Simulation summary

We ran HSE on a Si dangling bond (three C back bonds) near the interface of SiO2 with the polar faces of 4H-SiC (0.8 Å into the 4H-SiC from interface 1, the Si face, (0001), of 4H-SiC against SiO2, total charge 0, reaction: Si-H + H′2 → Si-H′ + HH′) (remark: one path at one site in one model; an end point may not be fully relaxed; the reactants have a lower arrangement; the products have a lower arrangement; this method missed its lab check) and found that its energy difference between final and initial states, E_f − Ei is 0.00 eV.
We ran r2SCAN+rVV10 on an N dangling bond (backed by two Ga and one Al) near the interface of Si3N4 on the polar faces of Al0.25Ga0.75N (0.8 Å into the Al0.25Ga0.75N from interface 2, the N face, (000-1), of Al0.25Ga0.75N against Si3N4, total charge 0, reaction: N-H + H′2 → N-H′ + HH′) (remark: one path at one site in one model; not checked against measurements) and found that its energy difference between final and initial states, E_f − Ei is 0.00 eV.